{"formula": "La4BiSb", "sg": "I4mm", "case": "(100) surface, 9.4 Å film", "xc": "r2SCAN meta-GGA", "near-Fermi-level density of states (DOS, window half-width ≈ 0.2 eV) [states/eV per atom]": 1.286}
{"formula": "ordered YCI0.5Br0.5", "sg": "Cm", "case": "2D sheet, 2 layers", "xc": "DFT-LDA", "near-Fermi-level density of states (DOS, window half-width ≈ 0.2 eV) [states/eV per atom]": 0.278}